Computed values

formula & space group & system & method & remark & result \\
\hline
the reaction CH3C(O)C(CH)CH2* + O* → CH2C(CH)C(CH2)O* + OH* on Ru(10-11) & - & - & harmonic transition-state theory on rev-vdW-DF2 & this method missed its lab check on barriers; the barrier may be too low, as DFT didn't follow the whole path & log10 of the forward rate constant in s⁻¹ at 200 °C, per site at unit coverages -0.2; log10 of the forward rate constant in s⁻¹ at 300 °C, per site at unit coverages 2.1; log10 of the forward rate constant in s⁻¹ at 400 °C, per site at unit coverages 3.7; log10 of the reverse rate constant in s⁻¹ at 300 °C, per site at unit coverages 5.3 \\
vapor-phase elimination of atomic Cl from WCl5(OH2) to give WCl4(OH2) & - & - & PBE0-D3(BJ)//ωB97X-D3(BJ) & not checked against measurements & ΔE_diss(0 K) 2.71 eV \\
layered hexagonal GaN doped with 16.7 cat% Gd, held flat & - & clamped to the wurtzite phase's (0001) plane at +2% biaxial strain, one quasi-random Ga40Gd8N48 cell & r2SCAN+rVV10 & not checked against measurements & a-axis lattice parameter 3.356 Å; c lattice parameter 4.972 Å \\
h-BN & - & Zn-on-B substitution & r2SCAN+rVV10 with HSE06 band edges & this method missed its lab check & highest stable charge state 1 e; lowest value of q among the stable charge states -1 e \\
amorphous InGaZnO4 (cooled at 270 K/ps) & - & Zn atom (bonded to 4 O at 1.93 to 2.18 Å), defect-free, quenched sample 4 & DFT (r2SCAN) & such values missed their lab check; a learned potential made the glass & ⁶⁷Zn quadrupole coupling C_Q (eQV_zz/h) 25.9 MHz; quadrupole asymmetry parameter η 0.48 \\
AuIn2 & Fm-3m & r2SCAN structure & r2SCAN with spin–orbit coupling + Boltzmann transport with a constant relaxation time & the same calculation in r2SCAN missed its lab check on Hall coefficients for a constant mean free path & ordinary R_H at 295 K (low-field limit, negative if electron-like) 1.12 ×10⁻¹⁰ m³/C \\
peroxide defect (q = +2) formed by hole self-trapping in amorphous In-Zn oxide with In:Zn = 5:1 & - & on atoms within a few Å of an O site at the top of the valence band, originally bonded to Zn at 1.97 Å, Zn at 1.99 Å, In at 2.11 Å, In at 2.28 Å & hybrid DFT (HSE06) & a learned potential made the glass; not checked against measurements, and a related check on crystals missed; a single hole may be bound too weakly; one site in one model & effective electron correlation energy (U) -0.66 eV \\
bare Ru(0001) versus amorphous Si3N4 with 4.3 NH2 and 4.3 NH per nm² & - & initial uptake of bis(2,4-dimethylpentadienyl)ruthenium after the inhibitor bis(dimethylamino)dimethylsilane (100 Pa; a full layer wherever it stays), precursor at 10 Pa & transition-state theory on optB88-vdW//r2SCAN+rVV10 (no better than guessing on published processes) & r2SCAN+rVV10 missed its lab check on sticking probabilities; first steps on ideal surfaces, not a film's selectivity; one patch of a glass that a learned potential made; the slab has a lower form; this approach missed its lab check on selectivity; uptake on Ru(0001) may be too high & log10 of the ratio of the uptake rate on Ru(0001) to that on Si3N4 at 150 °C -8.5; log10 of the ratio of the uptake rate on Ru(0001) to that on Si3N4 at 250 °C -8.5; log10 of the ratio of the uptake rate on Ru(0001) to that on Si3N4 at 350 °C -8.2 \\